First-principles data

Measurements on TiSi (Pnma) find a formation enthalpy of -164.6 kJ/mol, or -0.853 eV/atom (298 K).
Q: What does SevenNet-l3i5 (machine-learned potential) give for orthorhombic titanium monosilicide (space group Cmmm, #65)?
A: The energy of formation is -0.6 eV per atom.

Q: What does PET-OMat-S (machine-learned potential) give for orthorhombic titanium niobium nitride Ti₂NbN₃ (space group Immm, #71)?
A: The energy of formation is -1.5 eV per atom.

Task: estimate the r²SCAN result for monoclinic Cd₂Zn₈Te₃S₃Se₄ (space group Pm, #6) (remark: doubtful: it includes the strain energy of another functional's geometry).
Answer: energy of formation -0.7 eV per atom

Q: What does PET-OMat-S (machine-learned potential) give for hexagonal Ga-Au-Bi compound Ga₂AuBi₃ (space group P6/mmm, #191)?
A: The energy of formation is 0.1 eV per atom.